Compound	Symmetry	Theory	Result
TlSrAsS4	P2_1/m, #11	r2SCAN+rVV10	theoretical VBM–CBM gap 1.97 eV
La2FeInO6	P2_1/c, #14	r2SCAN+U	ΔE_f -2.84 eV per atom
UPd2Ga	Pnma, #62	r2SCAN meta-GGA	magnetic moment 0.00 μB per atom
Ti2Ni4Ga3	C2/m	r2SCAN meta-GGA	theoretical VBM–CBM gap 0.00 eV